Q: What does harmonic transition-state theory on optB88-vdW//rev-vdW-DF2 give for N2H4* → NH2NH* + H* on Rh(211) precovered with 1.7 hfac nm⁻² (1.78 nm² cell, hfac: hexafluoroacetylacetonate) (remark: the same calculation in rev-vdW-DF2 missed its lab check on clean surfaces' barriers; the layer has a lower arrangement that the search missed; the barrier may be too high, as the path starts above the reactants' lowest state; the layer rearranges into a higher form than its reference, and a lower one may exist; the search may have missed a lower arrangement of the layer; any barrier to entering the layer is left out)?
A: The log10 of the probability of reaction per impinging gas molecule at 300 °C, provided the layer does not block it is 0.0.

Q: What does hybrid DFT (HSE06) give for oxygen interstitial defect in amorphous In-Ga-Zn oxide of metal composition In:Ga:Zn = 2:1:2 (at a site where it rests at charge 0 as a peroxide ion, with O bonded to Zn at 1.99 Å, Zn at 2.05 Å, and O bonded to Ga at 2.10 Å, In at 2.24 Å, Zn at 2.25 Å) (remark: a learned potential made the glass; not checked against measurements, and a related check on crystals missed; a single hole may be bound too weakly; one site in one model)?
A: The U_eff is -1.35 eV.